Calculated properties

formula & system & theory & ionization potential (IP) [eV] \\
\hline
ReVSe$_4$ & isolated sheet & PBE & 5.17 \\
ordered SnS$_{1.5}$Se$_{0.5}$ & isolated sheet, +6% uniaxial strain along the shortest lattice vector, other dimensions fixed & PBEsol & 6.59 \\